DFT results

1. Mg2SeS (R-3m, no. 166): HSE06 with spin-orbit coupling where it matters, at 300 K density-of-states mass of the electrons in HSE06 1.66 mₑ
2. Cu2ZnGaSi2P3S3 (P3_1, no. 144), carriers: electrons: HSE06 with spin-orbit coupling where it matters, at 300 K density-of-states mass of the electrons in HSE06 1.93 mₑ
3. Ag2MgSiO4 (I-4, no. 82): hybrid DFT (HSE06) density-of-states mass of the electrons in HSE06 0.40 mₑ, complexity factor of the electrons in HSE06 1, electron mass in HSE06, in the lightest direction 0.39 mₑ, electron mass in HSE06, in the heaviest direction 0.44 mₑ, assured complexity factor of the electrons in HSE06 1, assured density-of-states mass of the electrons in HSE06 0.40 mₑ
4. body-centered tetragonal ZnO: hybrid DFT (HSE06) density-of-states mass of the electrons in HSE06 0.27 mₑ, complexity factor of the electrons in HSE06 1, electron mass in HSE06, in the lightest direction 0.26 mₑ, electron mass in HSE06, in the heaviest direction 0.28 mₑ, assured complexity factor of the electrons in HSE06 1, assured density-of-states mass of the electrons in HSE06 0.27 mₑ
5. GaAlSi4As2 (P6_3mc, no. 186): HSE06 with spin-orbit coupling where it matters, at 300 K density-of-states mass of the electrons in HSE06 1.80 mₑ
6. ScAlCO (P-3m1): HSE06 with spin-orbit coupling where it matters, at 300 K density-of-states mass of the electrons in HSE06 1.72 mₑ
7. ScInSe2 (R-3m), carriers: both: HSE06 with spin-orbit coupling where it matters, at 300 K density-of-states mass of the electrons in HSE06 1.92 mₑ, density-of-states mass of the holes in HSE06 0.24 mₑ
8. Cu2ZrTe2Se (C2/m, no. 12): HSE06 with spin-orbit coupling where it matters, at 300 K density-of-states mass of the electrons in HSE06 1.21 mₑ
9. ZnGa2GeN4 (I-4, no. 82): HSE06 with spin-orbit coupling where it matters, at 300 K density-of-states mass of the electrons in HSE06 0.20 mₑ
10. hafnium zirconium sulfide HfZrS6 (Pm, no. 6): HSE06 with spin-orbit coupling where it matters, at 300 K density-of-states mass of the electrons in HSE06 1.52 mₑ
11. Be3SiAs2Se2 (P-4m2, no. 115): HSE06 with spin-orbit coupling where it matters, at 300 K density-of-states mass of the electrons in HSE06 0.59 mₑ
12. Ge4SeS3 (P-1, no. 2): HSE06 with spin-orbit coupling where it matters, at 300 K density-of-states mass of the electrons in HSE06 1.87 mₑ
13. Tl2TeCl6 (Fm-3m, no. 225): hybrid DFT (HSE06) density-of-states mass of the electrons in HSE06 1.58 mₑ, complexity factor of the electrons in HSE06 4.2, electron mass in HSE06, in the lightest direction 0.61 mₑ, electron mass in HSE06, in the heaviest direction 0.61 mₑ, least vertical distance from the electrons' band to the next, near its edge, in HSE06 0.69 eV, assured complexity factor of the electrons in HSE06 4.2
14. Ga7AsN8 (Cmc2_1, no. 36), carriers: electrons: HSE06 with spin-orbit coupling where it matters, at 300 K density-of-states mass of the electrons in HSE06 1.56 mₑ
15. LuCuZnTe3 (R3m): HSE06 with spin-orbit coupling where it matters, at 300 K density-of-states mass of the electrons in HSE06 1.49 mₑ
16. lithium bismuth selenide LiBiSe2 (P3m1, no. 156): HSE06 with spin-orbit coupling where it matters, at 300 K density-of-states mass of the electrons in HSE06 0.50 mₑ
17. Mg4Se3S (R-3m, no. 166): HSE06 with spin-orbit coupling where it matters, at 300 K density-of-states mass of the electrons in HSE06 0.65 mₑ
18. Nb2OTe4Cl10 (P-1): hybrid DFT (HSE06) density-of-states mass of the electrons in HSE06 1.62 mₑ, complexity factor of the electrons in HSE06 1, electron mass in HSE06, in the lightest direction 0.94 mₑ, electron mass in HSE06, in the heaviest direction 3.51 mₑ, least vertical distance from the electrons' band to the next, near its edge, in HSE06 0.68 eV, assured complexity factor of the electrons in HSE06 1
19. ZnAs2Cl2 (R-3m, no. 166): HSE06 with spin-orbit coupling where it matters, at 300 K density-of-states mass of the electrons in HSE06 2.17 mₑ
20. indium aluminum sulfide In4Al2S9 (P6_3cm, no. 185), carriers: electrons: HSE06 with spin-orbit coupling where it matters, at 300 K density-of-states mass of the electrons in HSE06 1.74 mₑ
21. magnesium gallium oxide MgGa2O4 (Imma, no. 74): hybrid DFT (HSE06) density-of-states mass of the electrons in HSE06 0.30 mₑ, complexity factor of the electrons in HSE06 1, electron mass in HSE06, in the lightest direction 0.29 mₑ, electron mass in HSE06, in the heaviest direction 0.32 mₑ, assured complexity factor of the electrons in HSE06 1, assured density-of-states mass of the electrons in HSE06 0.30 mₑ
22. In4SeS3 (Pmn2_1, no. 31): HSE06 with spin-orbit coupling where it matters, at 300 K density-of-states mass of the electrons in HSE06 0.50 mₑ
23. CaSn(OH)2S2 (P-3m1, no. 164): HSE06 with spin-orbit coupling where it matters, at 300 K density-of-states mass of the electrons in HSE06 2.61 mₑ
24. Al2GeSiTe2 (R3m, no. 160): HSE06 with spin-orbit coupling where it matters, at 300 K density-of-states mass of the electrons in HSE06 1.65 mₑ
25. PbSe (I41/amd): HSE06 with spin-orbit coupling where it matters, at 300 K density-of-states mass of the electrons in HSE06 0.45 mₑ
26. zinc beryllium telluride ZnBe2Te3 (P6_3mc, no. 186): HSE06 with spin-orbit coupling where it matters, at 300 K density-of-states mass of the electrons in HSE06 2.69 mₑ
27. SnGeTe2 (R3m, no. 160): HSE06 with spin-orbit coupling where it matters, at 300 K density-of-states mass of the electrons in HSE06 0.40 mₑ
28. MgZnTe2 (R3m), carriers: electrons: HSE06 with spin-orbit coupling where it matters, at 300 K density-of-states mass of the electrons in HSE06 0.15 mₑ
29. Ga4SbAs3 (P-43m, no. 215): HSE06 with spin-orbit coupling where it matters, at 300 K density-of-states mass of the electrons in HSE06 0.06 mₑ
30. CuZnGePN4 (I-4, no. 82): HSE06 with spin-orbit coupling where it matters, at 300 K density-of-states mass of the electrons in HSE06 0.33 mₑ
31. Ga2SeS (P6_3mc, no. 186): HSE06 with spin-orbit coupling where it matters, at 300 K density-of-states mass of the electrons in HSE06 1.41 mₑ
32. GeRuS (Pmn2_1, no. 31): HSE06 with spin-orbit coupling where it matters, at 300 K density-of-states mass of the electrons in HSE06 0.86 mₑ